Calculated properties

- orthorhombic GdAsTe [Pnma]: r2SCAN+rVV10 calculated band gap 0.3 eV